Within r2SCAN+rVV10, a neutral Co self-interstitial in trigonal BiCo2O6 in P-31m, #162 (27-atom cell) is found to have a D(E) averaged from about 0.4 eV below to about 0.4 eV above EF of 0.478 states/eV per atom, a cell spin magnetic moment of 0.000 Bohr magnetons and a largest atomic spin magnetic moment of 0.000 Bohr magnetons.
Within DFT-LDA, Cu2CdSnSe2Te2 in Fmm2 is found to have a D(E) averaged from about 0.4 eV below to about 0.4 eV above EF of 0.164 states/eV per atom.
Within r2SCAN+rVV10, a neutral Ag antisite on the Pt site in tetragonal AgPt2Sc in I4/mmm, #139 (32-atom cell) is found to have a D(E) averaged from about 0.4 eV below to about 0.4 eV above EF of 0.322 states/eV per atom.
Neutral C in an interstitial position in cubic W5Nb3 in Im-3m, #229 (32-atom cell) was studied in r2SCAN+D3(BJ), where its D(E) averaged from about 0.4 eV below to about 0.4 eV above EF equals 0.461 states/eV per atom.
Within DFT (PBEsol), orthorhombic In3HgZn2Ba6 in Immm, #71 is found to have a D(E) averaged from about 0.4 eV below to about 0.4 eV above EF of 0.721 states/eV per atom, a Hill shear modulus of 16.33 GPa, an isotropic Young's modulus in the Voigt–Reuss–Hill (VRH) scheme of 40.53 GPa, a Γ-point frequency of the computational cell's topmost phonon branch of 97.20 cm^-1, an energy relative to the composition-weighted average of Ba2ZnIn and Ba2HgIn in their Fm-3m forms of 0.083 meV/atom and a polycrystalline Poisson's ratio ν (Hill average) of 0.241.
Within HSE06 hybrid DFT, a Zn atom occupying an In lattice site in tetragonal InCo2U2 in P4/mbm, #127 (25% Zn) is found to have a D(E) averaged from about 0.4 eV below to about 0.4 eV above EF of 0.722 states/eV per atom.
tetragonal IrYSi3 in I4mm, #107 was studied in r2SCAN meta-GGA, where its D(E) averaged from about 0.4 eV below to about 0.4 eV above EF equals 0.266 states/eV per atom.
Within MS1, a Bi atom occupying a W lattice site in hP12-WB2 (6.25% Bi) is found to have a D(E) averaged from about 0.4 eV below to about 0.4 eV above EF of 0.278 states/eV per atom.
CaMg5Al2 in C2/m was studied in r2SCAN meta-GGA, where its D(E) averaged from about 0.4 eV below to about 0.4 eV above EF equals 0.327 states/eV per atom.
Ru substituting for Rh (11-fold site) in TiRh5As in P4/mmm (1 in 20) was studied in DFT (PBEsol) (remark: doubtful: the average over energy may be far from the value at the Fermi level itself, and can even change the other way), where its D(E) averaged from about 0.4 eV below to about 0.4 eV above EF equals 0.853 states/eV per atom.
The neutral Fe vacancy (next to 6 Fe, 5 Mn and 3 Ni) in rhombohedral NiFe3Mn3 in R3m, #160 (28-atom cell) was studied in HSE06 hybrid DFT, where its D(E) averaged from about 0.4 eV below to about 0.4 eV above EF equals 0.332 states/eV per atom, its spin polarization P close to the Fermi level equals -36.41 % and its largest atomic spin magnetic moment equals 3.987 Bohr magnetons.
A Sb atom occupying a Ca lattice site in orthorhombic Cu2CaO3 in Pmmn, #59 (1 in 8) was studied in r2SCAN+SOC, where its D(E) averaged from about 0.4 eV below to about 0.4 eV above EF equals 0.298 states/eV per atom.
tetragonal Mo7Nb in P4/mmm, #123 was studied in DFT (PBEsol), where its D(E) averaged from about 0.4 eV below to about 0.4 eV above EF equals 0.543 states/eV per atom.
The neutral Se vacancy (site 5 of 5) in trigonal Pt2TaSSe5 in P3m1, #156 (36-atom cell) was studied in r2SCAN+D3(BJ), where its D(E) averaged from about 0.4 eV below to about 0.4 eV above EF equals 0.305 states/eV per atom.
Within DFT (PBEsol), a Zr atom occupying a Ca lattice site in orthorhombic In2CuCa in Cmcm, #63 (1 in 8) is found to have a D(E) averaged from about 0.4 eV below to about 0.4 eV above EF of 0.373 states/eV per atom.
Within DFT-LDA, a Ta atom occupying a Ca lattice site in tetragonal Sn6MgCa in P4/mmm, #123 (1 in 4) is found to have a D(E) averaged from about 0.4 eV below to about 0.4 eV above EF of 0.474 states/eV per atom.
Within r2SCAN+SOC, a Cu atom occupying an Au lattice site in tetragonal AuNb3 in P4/mmm, #123 (1 in 8) is found to have a D(E) averaged from about 0.4 eV below to about 0.4 eV above EF of 0.868 states/eV per atom.
Within r2SCAN meta-GGA, a Sb atom occupying a Ge lattice site in trigonal Ti5Ge3 in P-31m, #162 (1 in 18) is found to have a D(E) averaged from about 0.4 eV below to about 0.4 eV above EF of 0.693 states/eV per atom.
A Sb atom occupying a Si lattice site in orthorhombic Ni3CoSi8 in Fmmm, #69 (1 in 16) was studied in r2SCAN meta-GGA, where its D(E) averaged from about 0.4 eV below to about 0.4 eV above EF equals 0.224 states/eV per atom.
The neutral Co vacancy (next to 10 Co and 2 Cr) in cubic Co7Cr in Fm-3m, #225 (32-atom cell) was studied in mBEEF, where its D(E) averaged from about 0.4 eV below to about 0.4 eV above EF equals 0.830 states/eV per atom, its spin polarization P close to the Fermi level equals 3.41 %, its cell spin magnetic moment equals 51.6 Bohr magnetons and its largest atomic spin magnetic moment equals 2.197 Bohr magnetons.
Within r2SCAN meta-GGA, tetragonal ZnCaSr3Ba in I4/mmm, #139 is found to have a D(E) averaged from about 0.4 eV below to about 0.4 eV above EF of 1.062 states/eV per atom, a Hill shear modulus of 8.57 GPa, an isotropic Young's modulus in the Voigt–Reuss–Hill (VRH) scheme of 21.54 GPa, an energy relative to the composition-weighted average of Ba4CaZn and Sr4CaZn in their P4/mmm forms of -8.313 meV/atom, a polycrystalline Poisson's ratio ν (Hill average) of 0.256 and a polycrystalline P-wave velocity of 2.935 km/s.
Within OFR2, monoclinic Au2Mg2Ba2SiGe3 in C2, #5 is found to have a D(E) averaged from about 0.4 eV below to about 0.4 eV above EF of 0.281 states/eV per atom.
HfZrCr4 in F-43m was studied in MS2, where its D(E) averaged from about 0.4 eV below to about 0.4 eV above EF equals 0.811 states/eV per atom.
Within HSE06 hybrid DFT, Pb substituting for Bi in Ca2BiAs in P4/mmm (1 in 8) is found to have a D(E) averaged from about 0.4 eV below to about 0.4 eV above EF of 0.334 states/eV per atom.